TaNiAl (space group Imma, no. 74)
functional: hybrid DFT (HSE06)
cell volume per atom: 14 Å3/atom

ordered SiTe<sub>1.5</sub>S<sub>0.5</sub> (space group Cm, no. 8)
functional: DFT-LDA
cell volume per atom: 31 Å3/atom